First-principles data

According to HSE06 on r2SCAN+rVV10 geometries, (Al_Hf, V_O) defect pair at the 180° domain wall parallel to (100) in the polar orthorhombic Pca2₁ phase of HfO2 (with the tetragonal pattern reversed and the polar layers in register, charge +1, defect at (0, 0, 0) and (-0.25, -0.25, -0.25) of the non-polar parent's cell, 3-fold O site, one defect per 51 Å² of wall, wall moving with oxygen crossing the cation plane) (remark: not checked against measurements) has a barrier to domain-wall motion in the defect-free reference, same wall area of 0.097 eV.

According to PBE0-D3(BJ)//ωB97X-D3(BJ), the gas-phase dissociative ionization e⁻ + HfCl3(NSi2H6) → HfCl2(NSi2H6)⁺ (rearranged) + Cl + 2 e⁻ (remark: not checked against measurements) has a reaction threshold energy from thermochemistry at 0 K of 11.49 eV.

At the r2SCAN+rVV10//rev-vdW-DF2 level, dissociation of adsorbed NiCl2 into NiCl* and Cl* on Si-terminated NiSi2(111) (remark: the same calculation in rev-vdW-DF2 missed its lab check; it probably has a faster way to split; the top lies below the separated reactants or products) shows an activation energy (Ea) relative to the adsorbed reactant state of -0.07 eV and a transition-state energy referenced to the vapour-phase reactant of -2.84 eV.

At the DD-PBE0 level, O-site N in amorphous In-Ga mixed oxide ([In]:[Ga] = 1:5) (at the oxygen site whose three bonds to gallium measured 1.84, 1.90 and 1.98 Å before defect formation) (remark: a learned potential made the glass; not checked against measurements, and a related check on crystals missed; a single hole may be bound too weakly; one site in one model) shows a (+/0) CTL below the CBM of 1.36 eV and a (+/0) CTL above the VBM of 3.02 eV.

At the LDA level, GaN (wurtzite), Mg content 16.7% and Ti content 16.7% of cation sites (relaxed lattice parameters and positions (zero stress), one Ga32Mg8Ti8N48 SQS, no configurational averaging) (remark: the same calculation in r2SCAN+rVV10 missed its lab check) shows an ε∞,⊥ of 6.22 and an εzz^∞ (z ∥ c) of 6.50.

According to r2SCAN+rVV10, one Ar atom in a-HfSiO4 (lowest-energy interstitial site of one cell, centre 2.76 Å from the nearest pristine host atom, shortest contact with the host Ar···O 2.81 Å) (remark: not checked against measurements; a learned potential made the glass) has an incorporation energy relative to the isolated gas species (negative if bound) of -0.02 eV and a change in zero-point energy on dissolution of 0.02 eV.

According to PBEsol, a Cu interstitial in MgO (charge state +1) (remark: rough, as an atom is too loosely held to be harmonic) has a Cu self-force constant (same in all directions) of 14.8 eV/Å².

At the r2SCAN+rVV10//rev-vdW-DF2 level, C2H5(ads) → CH3(ads) + CH2(ads) on NbSi2(10-12) with Si termination (remark: not checked against measurements) shows a reaction energy for separately adsorbed reactants and products of -0.28 eV.

According to RPBE//rev-vdW-DF2, dissociation of adsorbed Al(CH2CHCH2)(N(CH3)2) into adsorbed Al(CH2CHCH2) and adsorbed N(CH3)2 on Al/Rh-terminated RhAl(110) has an activation energy (Ea) relative to the adsorbed reactant state of 0.83 eV.

At the ωB97M(2)//PBE0-D3(BJ) level, the gas-phase reaction Si2Cl6 + HF → Si(SiCl3)FCl2 + HCl shows an enthalpy of reaction at 298 K of -43.0 kJ/mol.

According to PBE0-D3(BJ)/SMD//B3LYP-D4 with no outer waters, the complexation of aqueous TaO(OH)3(H2O)2 by C5H2F6O2 to form Ta(C5HF6O2)(OH)4 plus 2 H2O (ligand, in any protonation state: hexafluoroacetylacetonate) (remark: not checked against measurements, and ωB97M-V/SMD's mean absolute error on binding constants is 8.1 log units) has a log K value for the reaction at 25 °C of 9.4.

At the RPBE level, Ru_Al-V_Al pair in RuAl (space group Pm-3m, #221) (remark: the same calculation in r2SCAN missed its lab check on diffusion in compounds; its lowest form is Ru vacancy plus 2 × Ru on Al's site; uses lower magnetic states in which it wasn't relaxed) shows a barrier height for migration of 2.58 eV, an Ea of diffusion including the defect formation energy, stoichiometric compound at 300 °C of 5.40 eV and a transition-state energy referenced to the unreconstructed defect of 1.34 eV.

According to r²SCAN, Ba3Al5 (space group P63/mmc, #194) (after r2SCAN structural relaxation) has a ballistic conductance per unit area across the (0001) plane of 0.246 ×10¹⁵ S/m², a ballistic conductance per unit area across the (10-10) plane of 0.185 ×10¹⁵ S/m², a ballistic conductance per unit area across the (11-20) plane of 0.187 ×10¹⁵ S/m² and a ballistic conductance per unit area across the (10-11) plane of 0.207 ×10¹⁵ S/m².

According to r2SCAN+rVV10, the reaction CH3* + H* → CH4(g) (recombinative desorption) at two neighbouring atoms of a step's edge (Si-CH3 and Si-H) on otherwise H-covered Si(001)-(2×1) with SB steps (nonrebonded) (in-plane supercell area 4.73 nm²) (remark: a state with two lone dangling bonds may have a lower, spin-polarized form; its electronic state is in doubt) has a ΔZPE of reaction (to separated products) of 0.00 eV.

At the r2SCAN+rVV10 level, an F atom (bonded to I, and to Cu of the surface; F-I 2.13 Å, F-surface Cu 2.12 Å; one of 2 alike) of intact adsorbed IF5 on bare (111)-oriented copper surface (adsorbed at an areal density of 1.14/nm²) (remark: partly dissociated, with a bond stretched by over 18%) shows a vertical distance above the highest heavy atom of the adsorbate-free surface of 2.1 angstrom.

According to rev-vdW-DF2 on r2SCAN+rVV10 geometries, single Fe atom on unsupported 1H-phase WS2 monolayer with a W vacancy and three of the S atoms bonded to it also missing, cut from the upper face (remark: the same calculation in r2SCAN+rVV10 missed its lab check) has a binding strength at the deepest site, measured from the isolated atom (positive if bound) of 5.65 eV and an energy at the global minimum site vs. adatom on the pristine sheet of -3.70 eV.

According to r2SCAN-D4//PBE0-D3(BJ), the gas-phase reaction Al(NEt2)3 → Al(NHEt)(NEt2)2 + C2H4 (remark: not checked against measurements) has an enthalpy of reaction at 298 K of 74.6 kJ/mol.

According to LDA, anatase TiO2 with 1 Ce for Ti in 16 formula units (stress-free, space group C2, the ideal anatase cell's axes a ≤ b, single domain at 0 K and fixed strain) (remark: the same calculation in r2SCAN+rVV10 missed its lab check; a very soft mode makes the permittivity uncertain along one axis) has an average static permittivity ⟨εs⟩ of 73.6, a static relative permittivity along the a axis of 96.2, a total (electronic + ionic) dielectric constant along b of 96.2 and a c-axis static dielectric constant of 28.5.

At the HISS level, V_Si near the interface of SiO2 on the polar faces of 4H-SiC (site bound to 4 C in 4H-SiC, 1.3 Å from interface 2, where its (000-1) carbon face meets SiO2) (remark: one site in one model; the defect moves or rebonds away from this site; the same calculation in HSE06 missed its lab check) shows a (+2/+1) charge transition level above the VBM of 4H-SiC of 1.34 eV and a (+1/-1) charge transition level above the VBM of 4H-SiC of 2.94 eV.

According to r²SCAN, ZnO (space group P63mc, #186) (wurtzite phase, under pure shear stress on the (10-10) plane in the [0001] direction) has a shear modulus G at small strain of 39 GPa.

According to DD-PBE0 on r2SCAN+rVV10 geometries, rutile TiO2 with 2 Y_Ti and 1 V_O per 8-f.u. cell (epitaxial (001) film at +2% biaxial strain, lowest in energy of the configurations tested, Imm2) (remark: not checked against measurements) has a theoretical bandgap energy of 4.25 eV.

According to PBE0-D3(BJ), the gas-phase reaction AlMe2(CH2SiMe3) → AlMe2 + CH2SiMe3 (remark: not checked against measurements) has a BDE_298 of 340.0 kJ/mol and a reaction entropy ΔSr (298 K, 1 bar) of 188 J/(mol K).

According to PBE0-D3(BJ)//ωB97X-D3(BJ), the gas-phase reaction HfCl4 + Si(OSiH3)3 → HfCl3 + SiCl(OSiH3)3 (second reactant: a molecular model of an E′ centre, which is a threefold Si with an unpaired electron; surface modeled: silica) (remark: not checked against measurements; strong spin-orbit coupling is left out) has a ΔH_rxn at 298 K of 3.9 kJ/mol.

According to r2SCAN with semicore states, a Zn atom (bonded to 4 O at 1.92 to 2.03 Å) in amorphous In-Ga-Zn-O (In:Ga:Zn = 1:1:4) (non-defective cell, melt-quench realization 3) (remark: such values missed their lab check; a learned potential made the glass) has a ⁶⁷Zn quadrupolar coupling constant C_Q of -18.4 MHz.

At the CCSD(T)//ωB97X-D3(BJ) level, gaseous RhCl2(NH2) (name: amidodichlororhodium) (remark: not checked against measurements; a ground state's spin is unsure; spin-contaminated) shows an adiabatic ionization energy of 9.13 eV.

According to rev-vdW-DF2//r2SCAN+rVV10, the reaction Mo(C6H6)2 → Mo(C6H6)* + C6H6 on a-Ta2O5 with an OH site density of 4.7 sites/nm² (in-plane cell area 1.27 nm²) (remark: not checked against measurements; a structure isn't fully relaxed; one patch of a glass that a learned potential made; the slab has a lower form) has a reaction energy including product desorption, relative to the separated reactants of 1.75 eV and a ΔE_rxn (separated reactants → separated products, surface annealed) of 1.19 eV.

According to r2SCAN-D4/SMD//B3LYP-D4, aqueous-phase Ge–O bond scission by HF + H3O⁺ in the GeO2 model cluster Ge(OH)3-OGeH3 (microsolvated by 3 additional H2O, c(preassociated etchant) = 1 mol/L, associative path) (remark: this method missed its lab check) has a relative free energy of the product complex (PC) at 25 °C, with the sum of the isolated reactants set to zero of 9.1 kJ/mol.

According to ωB97M-V//ωB97X-D3(BJ), gaseous ZrCp2Cl (name: chlorobis(cyclopentadienyl)zirconium) (remark: a ground state's spin is unsure) has a Zr 4d weight in the excess-electron MO of the relaxed anion of 65 %, a C 2p weight in the excess-electron MO of the relaxed anion of 23 %, a Zr 5s weight in the excess-electron MO of the relaxed anion of 8 % and an rms radius of the anion orbital holding the extra electron after geometry relaxation of 2.0 angstrom.

According to HSE06 on r2SCAN geometries, an O atom (bonded to 3 In and 1 Zn; 3.62 Å from the defect) at an O vacancy holding one H (charge -1; as H on metal; the missing O was bonded to 3 In; nearest metals In at 1.5 Å, In at 2.1 Å, In at 2.4 Å, Zn at 2.4 Å and In at 3.6 Å) in amorphous oxide of In and Zn in the atomic ratio 2:1 (remark: such values missed their lab check; a learned potential made the glass; it may ionize in a larger cell; metals trap two of the electrons, and in HSE06 such forms are almost never as stable as charge +1; includes a lasting rearrangement of the glass) has an electric quadrupole coupling constant C_Q of the O-17 nucleus of 3.04 MHz.

According to r2SCAN ΔSCF on r2SCAN+rVV10 geometries, a C atom (in C3H7ClSi; bonded to 2 H and 2 C) of the adsorbed product of the step O-Si(nPr)Cl2* + H → O-Si(nPr)Cl* + HCl (earlier: Si(nPr)Cl3 binds at O-H and loses Cl as HCl) on (101) surface of α-cristobalite SiO2 with a single-silanol density of 4.9 nm⁻² (adsorbed at an areal density of 0.61/nm²) (remark: not checked against measurements; the product may have lower forms) has a core-level C 1s binding-energy shift (relative to C bonded to 2 H and 2 C in gaseous Si(nPr)Cl3) of -0.66 eV, an initial-state part of the C 1s shift (relative to C bonded to 2 H and 2 C in gaseous Si(nPr)Cl3) of 0.04 eV and a final-state (screening) part of the C 1s shift (relative to C bonded to 2 H and 2 C in gaseous Si(nPr)Cl3) of -0.70 eV.

According to r2SCAN-D4//ωB97X-D3(BJ), the gas-phase dissociation BH2(NMe2) → BH(NMe2) + H (remark: not checked against measurements) has a BDE at 0 K of 4.30 eV.

At the r²SCAN level, interstitial Ru in amorphous HfO2 (defect charge +3, energetically preferred site of each cell, arithmetic mean over cells) (remark: a learned potential made the glass) shows a Bader partial charge of ruthenium of 1.45 e and a net magnetic moment (spin) of 1 μB.